First-principles data

With hybrid DFT (HSE06), we obtain for Be13Si2P6 (space group I-43m) a theoretical E_gap of 0.96 eV.